Computed values

- Mo1 S2 Se2 Sn1 (space group Pm, monoclinic): BEEF-vdW DOS near EF (about ±0.2 eV) 0.346 states/eV per atom
- Ag4 In1 Y1 (space group F-43m, cubic): GGA-PBEsol (remark: without LO-TO splitting) highest-frequency Γ mode without LO–TO splitting 255 cm⁻¹
- Ca1 O4 Sr3 (space group P-43m, cubic): r²SCAN hole effective mass mh* harmonically averaged over directions 2.477 m_0, Γ-point frequency of the computational cell's topmost phonon branch 434.1 cm⁻¹, E_mix (ref. CaO and SrO, both F-43m) 9.589 meV per atom
- Ba2 H4 Pd1 (space group I4/mmm, tetragonal): GGA-PBEsol average volume per atom 16.8 Å³/atom
- Ag1 Au1 Ca1 Cd1 Mg1 (space group C222_1, orthorhombic), on the lattice of CaMgAgAuZn: r²SCAN DOS near EF (about ±0.2 eV) 0.461 states/eV per atom
- Ag1 Cu2 Ga1 S4 (space group I-42m, tetragonal): HSE DOS near EF (about ±0.2 eV) 0.573 states/eV per atom
- Al2 La1 Pd5 (space group I4/mmm, tetragonal): GGA-PBEsol c33 189.2 GPa, c44 57.51 GPa, Poisson's ratio νH in the Hill approximation 0.336, longitudinal sound velocity vl (polycrystalline) 4.723 km/s, S-wave velocity of the polycrystalline material 2.345 km/s, Debye characteristic temperature from elastic data 310.2 K
- Cd1 Ga1 Zr4 (space group I422, tetragonal), +2% uniaxial strain along [110]: r²SCAN mean lateral strain ε_lat -0.685 %